DFT results

r2SCAN with HSE06 band edges run on pabstite (BaSnSi3O9), nitrogen atom occupying an oxygen lattice site, Wyckoff position 6k (0.42, 0.28, 0.25) (remark: further charges may be stable) finished: transition level above valence band (0/-1) = 2.67 eV, transition level below conduction band (0/-1) = 3.13 eV
r2SCAN with HSE06 band edges run on CaTa2O(P4O13)(P2O7) [No. 12], calcium on the tantalum site, at (x, y, z) = (0, 0.24, 0), Wyckoff 4g (remark: further charges may be stable) finished: zero phonon line (hole capture at charge -3) = 2.43 eV, relaxation energy (hole capture at charge -3) = 0.48 eV, mean phonon energy (hole capture at charge -3) = 98 meV, lower bound on the Huang Rhys factor (hole capture at charge -3) = 4.8, classical barrier to nonradiative capture (hole capture at charge -3) = 2.00 eV, emission peak if radiative (hole capture at charge -3) = 1.95 eV
DD-RSH-CAM run on BaZn2(AsO4)2 [No. 14], nitrogen atom occupying an oxygen lattice site, Wyck. 4e, frac. coords [0.24, 0.08, 0.82] finished: transition level above valence band (+1/0) = 2.75 eV, transition level below conduction band (+1/0) = 5.11 eV, transition level above valence band (0/-1) = 4.90 eV, transition level below conduction band (0/-1) = 2.95 eV
r2SCAN run on Ti4Ta2C5 [C2/m], (131) surface, ending in Ti4Ta2C5 over Ti4Ta2C5 finished: tensile surface stress averaged over directions = 3.7 N/m
DD-RSH-CAM run on C-type Sc2O3, silicon atom occupying an oxygen lattice site (remark: further charges may be stable) finished: transition level above valence band (+4/+3) = 4.58 eV, transition level below conduction band (+4/+3) = 2.71 eV, transition level above valence band (+3/0) = 4.75 eV, transition level below conduction band (+3/0) = 2.53 eV, transition level above valence band (0/-1) = 5.86 eV, transition level below conduction band (0/-1) = 1.43 eV
r2SCAN run on AgAlSeS(110) slab [No. 24], outermost layer S, subsurface AgAl and, on the other side, outermost layer Se, subsurface AgAl finished: mean surface energy = 0.49 J/m², mean tensile surface stress averaged over directions = 0.5 N/m
r2SCAN+rVV10 run on Sc4SbTe3(101) slab [No. 139], outermost layer half a plane of ScTe, subsurface ScTe and ScSb finished: surface energy = 0.79 J/m²
r2SCAN run on GaN, interstitial fluorine next to a boron atom occupying a gallium lattice site (remark: B_Ga–F_i(+1) can rearrange into a lower defect; B_Ga–F_i can rearrange into a lower defect; the host may rearrange around B_Ga–F_i(+1); F_i can rearrange into a lower defect) finished: binding energy (positive if they attract) (B_Ga(0) + F_i(+1) → B_Ga–F_i(+1)) = 1.47 eV
HSE06 run on rutile SnO2, zinc atom occupying a tin lattice site next to an indium atom occupying a tin lattice site (remark: the host may rearrange around In_Sn–Zn_Sn(0); shallow levels aren't counted) finished: highest stable charge = 0 e
r2SCAN+rVV10 run on Nd2BiN(110) slab [No. 129], outermost layer half a plane of Nd, subsurface NdBiN finished: tensile surface stress averaged over directions = 0.3 N/m
r2SCAN run on spinel ZnCr2Se4, neutral vacancy on the zinc sublattice, Zn-rich growth conditions finished: unrelaxed formation energy = 2.55 eV, change of net moment = -2 μB
HSE06 run on wurtzite ZnO [P63mc], N on O's site next to Na on Zn's site (remark: N_O–Na_Zn(+4) may not be converged; shallow levels aren't counted) finished: highest stable charge = 4 e
r2SCAN with HSE06 band edges run on CsNO2 [No. 152], sodium atom occupying a cesium lattice site, chemical potentials set by the host's decomposition products finished: formation energy with Fermi level at valence band top (charge +1) = -0.51 eV, formation energy with Fermi level at valence band top (charge 0) = 1.05 eV, formation energy with Fermi level at valence band top (charge -1) = 5.36 eV, formation energy with Fermi level at valence band top (charge -2) = 10.06 eV
r2SCAN+rVV10 with HSE06 band edges run on CuP2Se [No. 61], chlorine atom occupying a selenium lattice site, at the defect's most favorable μ limit (remark: further charges may be stable) finished: formation energy with Fermi level in mid gap = 0.78 eV
r2SCAN run on SrP2 [P21/c], (11-1) surface, ending in P over P, Sr and P finished: tensile surface stress averaged over directions = 0.7 N/m
r2SCAN with HSE06 band edges run on CaZnOS [P63mc], N on O's site, in the growth that favours it most finished: formation energy with Fermi level in mid gap = 2.72 eV